DFT results

Crystal; System; Method; Remark; Shortest axis of the pseudocubic unit cell [Å]; Intermediate pseudocubic lattice parameter [Å]; Longest pseudocubic lattice parameter [Å]
antipolar orthorhombic (Pbca) HfO2; clamped to the polar phase's (011) plane at 0% biaxial strain, in its own lowest orientation; r²SCAN; not checked against measurements; 5.004; 5.063; 5.247
antipolar orthorhombic Pbca Hf0.5Zr0.5O2 with a zinc cation fraction of 9.38% and a compensating oxygen-vacancy concentration of 4.69% of O sites; zero external stress, random alloy modelled by one Zr15Hf14Zn3O61 SQS; r²SCAN; not checked against measurements; 5.052; 5.120; 5.188
Si-substituted Pca2₁ Hf0.5Zr0.5O2, 6.25% of cation sites; coherent with the (001) plane of the polar phase at +2% biaxial strain, in its own most stable orientation, one SQS supercell (Hf15Zr15Si2O64); GGA-PBEsol; not checked against measurements; 4.967; 5.118; 5.388
O-deficient monoclinic HfO2 (P21/c) with 4.69% of O sites vacant and uncompensated; no external stress, supercell composition Hf32O61; GGA-PBEsol; not checked against measurements; 5.087; 5.178; 5.243